Calculated properties

The etch step H2O2(g) → H2O (near the surface, with no covalent bond to it) + O (on its neighbour Si and the site's own Si), with the surface's Si-Si (the named bond) parted (the first reaction of H2O2 near the Si-Si back bond of (*Si)2SiF2; once the site has reacted with 1 HF) on (2×1)-reconstructed Si(100) carrying one H on every dimer atom (1.18 nm² surface cell) was studied in HSE06-D3(BJ)//r²SCAN+rVV10 (remark: not checked against measurements), where its adsorption energy before reaction (negative if bound) equals -0.27 eV and its reaction energy (from the separated reactants to the product) equals -5.44 eV.